First-principles data

ordered CdBeS$_{1.5}$Se$_{0.5}$ (space group No. 38), P = 10 GPa | r2SCAN | lowest optical phonon at the zone centre (negative if imaginary) 38.73 cm⁻¹ | mean electronic relative permittivity 5.724 | long-wavelength refractive index (mean over directions) 2.392
AgCNTe (space group No. 58) | PBEsol (remark: without LO-TO splitting) | top optical phonon 2164 cm-1
PdO2 (space group P63mc), +1.5% biaxial strain in the (0001) plane | M06-SX | computed smallest direct gap 3.334 eV
HgZn4SeTe4 (space group R3m) | PET-OMAD-S+D3(BJ) (machine-learned potential) | shear modulus (Hill average) 19.83 GPa | Young's modulus (Hill average) 52.90 GPa | elastic constant C11 83.06 GPa | elastic constant C12 37.59 GPa | elastic constant C13 34.86 GPa | elastic constant C33 98.20 GPa